Computed values

Crystal; System; Theory; Remark; Result
amorphous SiO2 bearing 4.1 OH groups per square nanometer; "C atom (in a molecule with no bond to the surface; bonded to 3 H and C; 0.7 Å below the adsorbate-free surface's top heavy atom; one of 2 alike) of intact adsorbed (3-aminopropyl)triethoxysilane, θ = 0.69 nm⁻²"; r2SCAN+rVV10; "one small patch, and a learned potential made the glass; the surface is metastable, as it has a lower form"; "C-H bond distance 1.09 Å; carbon–carbon bond length 1.51 Å"
H/Ru(0001) (1 ML, fcc hollow); "C atom (in C9H24NO3Si, which has no bond to the surface; bonded to 3 H and C; one of 3 alike) of reacted (3-aminopropyl)triethoxysilane (turned into C9H24NO3Si (with H from the slab, with no bond to the surface)), θ = 0.63 nm⁻²"; r2SCAN+rVV10; other products may be lower; "C-H bond distance 1.09 Å; carbon–carbon bond length 1.51 Å; height above the topmost non-hydrogen atom of the adsorbate-free surface 4.1 Å"
clean (100)-oriented TiN surface; "C atom (bonded to 2 H and 2 C; 3.2 Å above the adsorbate-free surface's top heavy atom) of intact adsorbed butanal, θ = 0.86 nm⁻²"; r2SCAN+rVV10; -; "C-H bond distance 1.10 Å; minimum C–C bond length 1.52 Å; upper end of the C–C bond-length range 1.53 Å"
H-terminated Si(100)-(2×1) (one H per dimer atom); "C atom (in C4H10AlO; bonded to 3 H and Al) of the adsorbed product of the step Si-H* + AlMe2(OiPr) → Si-AlMe(OiPr)* + CH4, θ = 0.85 nm⁻²"; r2SCAN+rVV10; the product may have lower forms; "C-H bond distance 1.09 Å; C-Al bond distance 1.94 Å; height above the topmost non-hydrogen atom of the adsorbate-free surface 2.8 Å"
gaseous trimethylantimony (SbMe3); "C atom (bonded to 3 H and Sb; one of 3 alike), isolated molecule"; r2SCAN+rVV10; -; "C-H bond distance 1.09 Å; C-Sb bond distance 2.16 Å"
gaseous 1-methylcyclopentadiene (MeCpH); "C atom (bonded to H and 2 C; C-C 1.35 to 1.46 Å; the lower in binding energy of 2 such), isolated molecule"; r2SCAN+rVV10; -; C-H bond distance 1.08 Å
pristine α-Al2O3(0001); "C atom (in C3H9OSi; bonded to 3 H and O) of reacted SiMe3(OMe) (split into C3H9OSi (on Al and O) and CH3 (on Al)), θ = 0.73 nm⁻²"; r2SCAN+rVV10; other products may be lower; "C-H bond distance 1.09 Å; C-O bond distance 1.45 Å; height above the topmost non-hydrogen atom of the adsorbate-free surface 2.8 Å"
bare Cu(111); "C atom (in C2H6N; bonded to 3 H and N; one of 2 alike) of the adsorbed product of the step Ti(NMe2)4 → Ti(NMe2)3* + NMe2*, coverage 1.14 per nm²"; r2SCAN+rVV10; the product may have lower forms; "C-H bond distance 1.10 Å; C-N bond distance 1.46 Å; height above the topmost non-hydrogen atom of the adsorbate-free surface 2.6 Å"